First-principles data

| Crystal | Symmetry | Method | Hyperbolic window width [eV] | Average imaginary part of the interband relative permittivity (800–2500 nm) |
|---|---|---|---|---|
| monoclinic Ag1 Cu2 S1 Te1 | P21/m, monoclinic | r²SCAN | 0.00 | 15 |
| hexagonal Al12 Cu7 Mg2 | P-6, hexagonal | r²SCAN | 0.00 | 73 |
| monoclinic Ga6 Ni1 Pt1 | C2/m, monoclinic | r²SCAN | 0.00 | 48 |
| tetragonal Ag2 Al2 Sr1 | I4/mmm, tetragonal | r²SCAN | 0.00 | 30 |
| tetragonal In8 Ru1 Y2 | P4/mmm, tetragonal | r²SCAN | 0.00 | 40 |
| monoclinic Ca8 Cu2 Ni1 | C2/m, monoclinic | r2SCAN+rVV10 | 0.00 | 34 |
| monoclinic Au1 Pd1 Sb4 | P21/c, monoclinic | r²SCAN | 0.00 | 33 |
| monoclinic Ag1 Au2 Mg8 | C2/m, monoclinic | r²SCAN | 0.00 | 58 |